Calculated properties

Calculations on a Ga atom (neighbours O at 1.80, 1.80 and 1.92 Å; nearest metal Ga at 2.80 Å; 1.65 Å from the defect) with the most spin in its sphere at an O vacancy with one H 3.6 Å away (charge 0; as H on metal; the missing O was bonded to 2 Ga and 1 Zn; the metals nearest to the vacant site are Ga at 1.6 Å, Ga at 1.8 Å, Zn at 2.1 Å, Ga at 3.2 Å and Ga at 3.3 Å) in non-crystalline Ga-Zn oxide of metal composition Ga:Zn = 2:1 with LAK on r2SCAN geometries (remark: not checked against measurements; a learned potential made the glass; the isotropic part lacks core polarization; this form is never the stable one in HSE06) yield an isotropic ⁶⁹Ga hyperfine coupling of 1044 MHz, a principal ⁶⁹Ga hyperfine value (smallest in size) of 974 MHz, a principal ⁶⁹Ga hyperfine value (middle in size) of 976 MHz and a principal ⁶⁹Ga hyperfine value (largest in size) of 1181 MHz. With harmonic transition-state theory on r2SCAN+rVV10//rev-vdW-DF2, we obtain for the reaction RhCl(CO)* → RhCl* + CO* on Rh(211) precovered with 15.0 O per nm² (1.07 nm² cell) (remark: the same calculation in rev-vdW-DF2 missed its lab check on clean surfaces' barriers; the surface itself rearranges; the layer rearranges into a higher form than its reference, and a lower one may exist; an adsorbed state may be short-lived; the search may have missed a lower arrangement of the layer; the slab's lower magnetic state isn't used) a log10 of the backward rate constant in s⁻¹ (300 °C, per site at unit coverages) of -2.9. With DD-PBE0 on HSE06 geometries, we obtain for Mg on Al's site next to Mg on Al's site in wurtzite AlN (P63mc) (charge +1, spin 3/2, about C1 symmetry, nucleus: N with 3 Al at 1.86 to 1.89 Å and 1 Mg at 2.01 Å, 3.18 Å from the atom with the most spin) an isotropic ¹⁴N hyperfine coupling a of 2.31 MHz, an axial ¹⁴N hyperfine coupling b (A∥ = a + 2b) of 3.41 MHz, a quadrupole coupling eQVzz/h of ¹⁴N of 1.36 MHz and a net spin on the atom (in its Voronoi cell) of 0.211 electrons. With DD-r2SCAN, we obtain for Al on Ga's site next to Li on Ga's site in wurtzite GaN (P63mc) (net spin 3 μB at charge +1 and 2 μB at charge 0) (remark: the same atoms are lower as another defect; the spin is unsure; such values missed their lab check) an effective phonon energy (charge +1, along the +1/0 configuration coordinate) of 34 meV, a relaxation energy (charge 0, from the geometry of charge +1) of 0.64 eV, a Huang Rhys factor (charge 0, from the geometry of charge +1) of 14 and an effective phonon energy (charge 0, along the +1/0 configuration coordinate) of 39 meV. Calculations on zinc blende AlN with Sr on 12.5% of the cation sites and Hf on 12.5% of the cation sites (stress-free, one quasi-random Al36Sr6Hf6N48 cell) with r2SCAN+rVV10 yield an effective coordination number of Al of 3.9, a mean bond length of Al of 1.915 Å, an effective coordination number of Hf of 3.9, a mean bond length of Hf of 2.044 Å, an effective coordination number of Sr of 4.0 and a mean bond length of Sr of 2.385 Å. Calculations on Ge on Y's site next to a vacancy of O in cubic Y2O3 (Ia-3) (charge +1, on the Y site with 6 O at 2.25 to 2.33 Å) with DFT-r2SCAN yield a Bader charge of O (one atom 2.5 Å from the defect's centre) of -1.42 e, a Bader charge of O (one atom 2.6 Å from the defect's centre) of -1.42 e, a Bader charge of O (mean over 3 atoms 2.8 Å from the defect's centre) of -1.42 e, a Bader charge of Y (mean over 2 atoms 2.9 Å from the defect's centre) of 2.16 e, a Bader charge of Y (one atom 3.1 Å from the defect's centre) of 2.14 e and a Bader charge of O (one atom 3.3 Å from the defect's centre) of -1.48 e. Calculations on Re at the Hf position (ReHf) in HfO$_2$ (Pca2$_1$) with DD-RSH-CAM yield a distance from the Re atom to its nearest neighbour, O (charge -5) of 2.04 Å and a displacement of the Re atom from the lattice site (charge -5) of 0.99 Å. Calculations on the gas-phase formation of SiCl$_4$ and CH$_4$ from SiCl$_3$CH$_3$ and HCl by protonolysis with transition-state theory with Eckart tunneling on r2SCAN-D4//ωB97X-D3(BJ) (remark: the same calculation in ωB97M-V missed its lab check on rates) yield a log10 of the rate constant in cm³ molecule⁻¹ s⁻¹ (100 °C, high-pressure limit) of -41.1, a log10 of the rate constant in cm³ molecule⁻¹ s⁻¹ (200 °C, high-pressure limit) of -35.2, a log10 of the rate constant in cm³ molecule⁻¹ s⁻¹ (300 °C, high-pressure limit) of -31.4 and a log10 of the rate constant in cm³ molecule⁻¹ s⁻¹ (400 °C, high-pressure limit) of -28.7. Calculations on the gas-phase formation of Ta(CH$_3$O)$_4$Cl and CH$_3$OH from Ta(CH$_3$O)$_5$ and HCl by protonolysis with ωB97X-D3(BJ) yield a Ta-O distance (reacting bond in the first reactant) of 1.92 Å, a Ta-O Mayer bond order (reacting bond in the first reactant) of 1.05, a Hirshfeld charge on the Ta in the first reactant of 0.87 e, a H-Cl distance (reacting bond in the second reactant) of 1.28 Å and a H-Cl Mayer bond order (reacting bond in the second reactant) of 0.99. With harmonic transition-state theory on r2SCAN+rVV10//rev-vdW-DF2, we obtain for the reaction SiH4* + F* → SiH3* + HF* on Si-terminated Mo5Si3(110) (remark: the same calculation in rev-vdW-DF2 missed its lab check on barriers; only an estimate, as no saddle converged) a log10 of the forward rate constant in s⁻¹ (200 °C, per site at unit coverages) of -2.6, a log10 of the forward rate constant in s⁻¹ (300 °C, per site at unit coverages) of 0.1, a log10 of the forward rate constant in s⁻¹ (400 °C, per site at unit coverages) of 2.1 and a log10 of the backward rate constant in s⁻¹ (300 °C, per site at unit coverages) of 6.8. With RPBE//r2SCAN+rVV10, we obtain for the reaction O-InMe2* + MeOH → O-InMe(OMe)* + CH4 (co-reactant's ligand exchange; following O-H* + InMe3 → O-InMe2* + CH4; the grafted In is bonded to one O and one OH of the surface) on (101) face of α-cristobalite (SiO$_2$) bearing 4.9 single silanols (≡Si–OH) per square nanometre (cell area 1.63 nm²) (remark: not checked against measurements) an adsorption energy before reaction (negative if bound) of -0.36 eV, a reaction energy (from the separated reactants to the separated products) of -0.86 eV, a reaction energy (from the separated reactants to the adsorbed products, before desorption) of -0.76 eV and a desorption energy of the gaseous product of -0.11 eV. Calculations on Co on Ge's site in cristobalite-like GeSe2 (I-42d) (in the growth that favours it most, with chemical potentials relative to the elements of -0.5 eV for Co and -0.27 eV for Ge) with r2SCAN+rVV10 with HSE06 band edges (remark: not checked against measurements) yield a formation energy with Fermi level at valence band top (charge +1) of 1.37 eV, a formation energy with Fermi level at valence band top (charge 0) of 1.59 eV, a formation energy with Fermi level at valence band top (charge -1) of 2.40 eV, a formation energy with Fermi level at valence band top (charge -2) of 3.91 eV, a formation energy with Fermi level at valence band top (charge -3) of 6.66 eV and a formation energy with Fermi level in mid gap of 1.21 eV. With ωB97M-V/SMD//B3LYP-D4, we obtain for H$_3$O⁺-assisted cleavage of the Ge–O bond by HF in water for the Ge(SiH$_3$)$_3$-OH cluster model of SiGe (with 3 extra water molecules treated explicitly, 1 mol L⁻¹ preassembled etchant, via an associative pathway) (remark: this method missed its lab check; rough, as its top isn't a saddle) a gas-phase electronic part of the Gibbs energy barrier at 25 °C of -66.8 kJ/mol, a continuum solvation part of the Gibbs energy barrier at 25 °C of 29.8 kJ/mol, a zero-point part of the Gibbs energy barrier at 25 °C of 12.0 kJ/mol, a thermal enthalpy part of the Gibbs energy barrier at 25 °C of 2.6 kJ/mol and an entropic (-TΔS) part of the Gibbs energy barrier at 25 °C of 50.2 kJ/mol. With optB88-vdW//rev-vdW-DF2, we obtain for SiBrCH$_3$* on Si-terminated ZrSi$_2$(021) (c < a < b) (remark: the same calculation in rev-vdW-DF2 missed its lab check) a formation energy (against CH4(g), SiH4(g), HBr(g) and H2(g)) of -1.54 eV. With ωB97X-D3(BJ), we obtain for the bimolecular gas-phase exchange IrCl(CO)3 + AlI3 → IrI(CO)3 + AlClI2 a Ir-Cl distance (reacting bond in the first reactant) of 2.33 Å, a Ir-Cl Mayer bond order (reacting bond in the first reactant) of 0.75, a Hirshfeld charge on the Ir in the first reactant of 0.00 e, a Al-I distance (reacting bond in the second reactant) of 2.43 Å, a Al-I Mayer bond order (reacting bond in the second reactant) of 1.29 and a Hirshfeld charge on the Al in the second reactant of 0.35 e. Calculations on the vacancy–H complex (V$_\text{Al}$–H$_\text{i}$) in theta-Al$_2$O$_3$ (charge 0, spin 1, on the Al site with 4 O at a mean 1.77 Å, about C1 symmetry, nucleus: O with 3 Al at 1.80 to 1.94 Å, 4.78 Å from the atom with the most spin) with r2SCAN on HSE06 geometries yield a quadrupole coupling eQVzz/h of ¹⁷O of -5.75 MHz and a net spin on the atom (in its Voronoi cell) of 0.433 electrons. Calculations on Ta(NH)I$_3$* → Ta(HI)NI$_2$* on the N-terminated ε-TaN(10-11) surface with RPBE//rev-vdW-DF2 (remark: this method puts whole depositions too far uphill; a pose with a barely broken bond is lower) yield a reaction energy (each species adsorbed separately) of 0.70 eV. Calculations on Os diffusing by the vacancy mechanism in RuTi (Pm-3m) (substitutional on the Ru site, paired with a Ru vacancy, chemical potentials limited by the elemental phases or spontaneous vacancy formation, competing compounds neglected) with RPBE on r2SCAN geometries (remark: the same calculation in r2SCAN missed its lab check; diffusion in real samples may be far faster) yield an activation energy of diffusion with equilibrium vacancies (Ru-rich) of 7.25 eV and an activation energy of diffusion with equilibrium vacancies (Ti-rich) of 5.77 eV. With ωB97M-V/SMD//B3LYP-D4, we obtain for the aqueous Si(OSiH$_3$)(OH)F-OSiH$_3$ + H$_2$F$_3$⁻ reaction (Si–O cleavage, SiO$_2$ cluster model) (with 3 extra explicit water molecules and 1 M etchant, via an associative route) (remark: this method missed its lab check; in ωB97M-V/SMD it lies below a neighboring minimum, so is no barrier from that side) a Gibbs energy of the second transition state relative to the separated reactants (H transfer, 25 °C) of 30.4 kJ/mol. Calculations on a Ga atom (bonded to 4 O; 2.37 Å from the defect) at interstitial H (charge -1; as H on metal; nearest metals Zn at 1.6 Å, Ga at 2.1 Å, Ga at 2.4 Å, Zn at 3.0 Å and Zn at 3.1 Å) in non-crystalline Ga-Zn oxide of metal composition Ga:Zn = 1:1 with HSE06 on r2SCAN geometries (remark: such values missed their lab check; a learned potential made the glass; usually not the lowest form at this charge) yield a quadrupole coupling C_Q of ⁷¹Ga of -18.6 MHz. Calculations on Ni on Cd's site in zinc-blende CdTe (F-43m) (net spin 2 μB at charge 0 and 1 μB at charge -1) with DD-r2SCAN (remark: from an extrapolated curve; such barriers missed their lab check, and real ones can be far lower) yield a classical capture barrier from the configuration-coordinate curves (hole capture at charge -1) of 2.16 eV. Calculations on the bimolecular oxidative-addition reaction between RuCl2(CO)2(g) and CH3OH(g) producing RuH(CH3O)Cl2(CO)2(g) with PBE0-D3(BJ)//ωB97X-D3(BJ) (remark: the same calculation in ωB97M-V missed its lab check on transition metals' reaction enthalpies) yield a reaction enthalpy at 298 K of 99.6 kJ/mol. Calculations on an ordered monolayer of the carboxylic acid C19H38O2 (R-COOH → RCOO* + H*, R = octadecyl, H* on a surface anion) on pristine (001) facet of monoclinic-phase ZrO$_2$ (surface density 3.73 molecules per nm², 1 in each cell) with r2SCAN+rVV10 on rev-vdW-DF2 geometries (remark: this kind of calculation missed its lab check; such changes were mostly too negative; the surface may rebuild to a lower form; includes a rearrangement of the surface) yield a change in work function on coating (the step in the vacuum level, with no band bending) of -1.56 eV. With HSE06 ΔSCF on r2SCAN geometries, we obtain for Co on Si's site in 4H-SiC (P63mc) (4H polytype, charge +1, on the Si site with 4 C at 1.89 to 1.90 Å, atom: C with 1 Co at 1.88 Å and 3 Si at 1.91 Å, 1.9 Å from the defect) (remark: such values missed their lab check) a core-level C 1s binding-energy shift (relative to the same site in the perfect crystal) of 0.89 eV and a core-level C 1s binding-energy shift (relative to the mean over C's sites in the perfect crystal) of 0.91 eV. With RPBE//rev-vdW-DF2, we obtain for the reaction Ru(cyclo[CH2CHCHCHCHCH])(C6H6)* → Ru(C6H6)* + cyclo[CH2CHCHCHCHCH]* on Al/Ru-terminated RuAl(110) (remark: an adsorbate's ring lies on the surface, and has nearly left its metal) an activation barrier from the adsorbed reactant of 0.26 eV. With LAK on r2SCAN geometries, we obtain for an O atom (bonded to 2 In and 2 Zn; 3.38 Å from the defect) at interstitial H (charge -1; as a hydroxyl; nearest metals Zn at 2.5 Å, Zn at 2.7 Å, In at 2.8 Å, In at 2.8 Å and In at 2.9 Å) in non-crystalline In-Zn oxide of metal composition In:Zn = 5:1 (remark: such values missed their lab check; a learned potential made the glass; it may ionize in a larger cell; metals trap two of the electrons, and in HSE06 such forms are almost never as stable as charge +1) a quadrupole coupling C_Q of ¹⁷O of -2.85 MHz. With r2SCAN+rVV10, we obtain for the band of the rock of CH3 bonded to C (mixed with the rock of CH2 bonded to C and N; the 3rd highest in wavenumber of 3 such; one mode per cell) at the reacting site after the step Hf(NEtMe)4 → Hf(NEtMe)3* + NEtMe* on bare (0001) surface of β-Si$_3$N$_4$ (1.5 nm² surface cell) (remark: not checked against measurements; the product may have lower forms) an infrared intensity (per cell, field normal to the surface) of 0.0 km/mol. With RPBE, we obtain for a single Zr adatom on W(211) (remark: the same calculation in r2SCAN+rVV10 missed its lab check on barriers) a hopping diffusion barrier in the easiest direction of 0.530 eV, a hopping diffusion barrier in the second easiest direction of 2.621 eV and a barrier for exchange with a surface atom of 2.137 eV. Calculations on indium vacancy (V_In) in the vicinity of the Al$_2$O$_3$/In$_{0.5}$Ga$_{0.5}$As(110) interface (7.0 Å from interface 2 on the In$_{0.5}$Ga$_{0.5}$As side, lower In$_{0.5}$Ga$_{0.5}$As (110) abutting Al$_2$O$_3$, 4×As coordination) with DFT-r2SCAN (remark: one site in one model; the same calculation in HSE06 missed its lab check) yield an effective correlation energy U (charge -1) of 0.07 eV and an effective correlation energy U (charge -2) of 0.29 eV. Calculations on polar orthorhombic Hf$_{0.5}$Zr$_{0.5}$O$_2$ (space group Pca2_1) with 6.25% of the cations replaced by Al and 3.12% of the anions replaced by H (zero stress, single Hf$_{15}$Zr$_{15}$Al$_2$O$_{62}$H$_2$ SQS, single domain, axis 1 ∥ long axis, axis 3 ∥ P (fluorite reference)) with r2SCAN+rVV10 (remark: not checked against measurements) yield a piezoelectric constant e33 of -1.54 C/m², a piezoelectric constant e31 of -1.61 C/m², a piezoelectric constant e32 of -1.53 C/m², a piezoelectric constant e15 of -0.27 C/m² and a piezoelectric constant e24 of 0.75 C/m². With DFT-PBEsol, we obtain for antisite disorder in TiSi (Pnma) (long-range order parameter 0.90, where 1 is ordered and 0 random, begun with parallel moments) (remark: relaxed without spin) a density of states at the Fermi level of 0.49 states/(eV atom) and an energy above the perfect crystal of 0.143 eV/atom. Calculations on migration of the Ge interstitial in ZrB$_2$ (P6/mmm) with PBEsol on r2SCAN geometries (remark: not checked against measurements; may not be converged with the cell's size) yield a solution energy at the highest saddle (against bulk Ge) of 13.22 eV.